DFT results

## RaCoN₃ (space group No. 12), (010)-oriented surface, 4.5 Å thick
HISS results
VBM depth below vacuum: 2.71 eV

## Cs2NaFeH6 (space group P-3m1), (11-20) surface, 9.2 Å film
hybrid DFT (HSE06) results
magnetic moment: 0.10 Bohr magnetons per atom

## Y₂HfIr₃ (space group No. 123), neutral vacancy on the Ir sublattice (12-fold site), 24-atom cell, chemical potentials of the pure elements
hybrid DFT (HSE06) results
remark: doubtful: it includes the strain energy of another functional's geometry
E_f: 1.64 eV

## NaAgF₂ (space group No. 194), neutral Na antisite on the Ag site, 32 atoms per supercell
DD-r²SCANH results
calculated largest E_g near the Fermi energy: 5.450 eV
calculated energy separation between the highest filled and lowest empty states: 5.450 eV

## Ta2Al (space group I41/amd)
DFT (r2SCAN) results
remark: doubtful: the average over energy may be far from the value at the Fermi level itself, and can even change the other way
mean density of states in a window of roughly ±0.4 eV centred on E_F: 0.461 states/eV per atom

## CrAl₃ (space group No. 194)
PBEsol+DMFT results
maximum long-time d-shell magnetic moment in the paramagnetic phase: 2.005 Bohr magnetons
max. d-shell μ_inst: 2.710 Bohr magnetons

## Nb₄W₂Mo₃ (space group No. 164), (112̄0)-oriented surface, 6.8 Å thick
MACE-MPA-0 (machine-learned potential) results
surface energy γ: 2.68 J m⁻²

## Sr3ScCrO6 (space group R-3c), Ba substituting for Sr, 16.7% Ba
DFT (r2SCAN) results
remark: not the ground state
total spin moment m_s of the cell: 6 Bohr magnetons
maximum site-projected spin moment: 2.486 Bohr magnetons